crystal & space group & method & hole effective mass along a [m_e] & b-axis hole mass mh,b [m_e] \\
\hline
LiCrP2S7 & C2 & r2SCAN+rVV10 & 2.2 & 3.9 \\